Computed values

formula; symmetry; case; functional; result
Zn₄TeSe₃; P4̄3m; neutral V_Se, in the selenium-rich limit; r2SCAN+rVV10; "formation energy of the unrelaxed defect 4.60 eV; total magnetic moment change ΔM 0.0 μ_B"
B2 LaMg; Pm3̄m; neutral V_Mg, in the magnesium-rich limit; r²SCAN; formation energy of the unrelaxed defect 1.33 eV
Zr₃Zn₃N; Fd3̄m; neutral V_N, in the nitrogen-rich limit; r²SCAN; "formation energy of the unrelaxed defect 4.68 eV; total magnetic moment change ΔM 0.0 μ_B"
Lu₆Ge₄O₁₇; P2/c; neutral V_Lu, Wyckoff position 4g (0.45, 0.25, 0.03), Lu-rich limit; r²SCAN; "formation energy of the unrelaxed defect 16.16 eV; total magnetic moment change ΔM 1 μ_B"
Hf₂ON₂; I4/mmm; neutral V_Hf, in the hafnium-rich limit; r²SCAN; "formation energy of the unrelaxed defect 15.11 eV; total magnetic moment change ΔM 2 μ_B"
χ-WCo₃; -; neutral V_W, in the tungsten-rich limit; r²SCAN; "formation energy of the unrelaxed defect 3.44 eV; total magnetic moment change ΔM 3.6 μ_B"
Zn₄B₆O₁₂Se; I4̄3m; neutral V_Zn, in the zinc-rich limit; r²SCAN; "formation energy of the unrelaxed defect 6.56 eV; total magnetic moment change ΔM 2 μ_B"
La2Mn2O3Se2; I4/mmm; neutral Mn vacancy, Mn-rich; r²SCAN; formation energy of the unrelaxed defect 2.57 eV
ThCr2Si2-type BaRu₂As₂; -; neutral V_Ru, in the ruthenium-rich limit; r²SCAN; "formation energy of the unrelaxed defect 1.29 eV; total magnetic moment change ΔM 0.0 μ_B"
Sc₃Fe₂Si₃; Cmcm; neutral V_Fe, in the iron-rich limit; r²SCAN; "formation energy of the unrelaxed defect 1.52 eV; total magnetic moment change ΔM 2.1 μ_B"
TiNbN₂; P4/mmm; neutral V_Ti, in the titanium-rich limit; r²SCAN; "formation energy of the unrelaxed defect 2.67 eV; total magnetic moment change ΔM 0.0 μ_B"
K4PdP2S8; P-1; neutral K vacancy, site 2i at 0.3 0.33 0.14, K-rich; r2SCAN+rVV10; "formation energy of the unrelaxed defect 4.08 eV; total magnetic moment change ΔM 0.9 μ_B"
InGa7Sb8; F-43m; neutral Ga vacancy, site 24g at 0.0 0.25 0.25, Ga-rich; r2SCAN+rVV10; formation energy of the unrelaxed defect 2.65 eV
copper germanium telluride; Imm2; neutral V_Ge, in the germanium-rich limit; r2SCAN+rVV10; "formation energy of the unrelaxed defect 1.18 eV; total magnetic moment change ΔM 0.0 μ_B"
C₁₂H₈CdN₈S₂; P1̄; neutral V_S, in the sulfur-rich limit; r2SCAN+rVV10; "formation energy of the unrelaxed defect 1.61 eV; total magnetic moment change ΔM 0.0 μ_B"
sodium monouranate; Pbam; neutral V_O, Wyckoff position 4h (0.15, 0.82, 0.5), in the O-rich limit; r²SCAN; "formation energy of the unrelaxed defect 4.88 eV; total magnetic moment change ΔM 2 μ_B"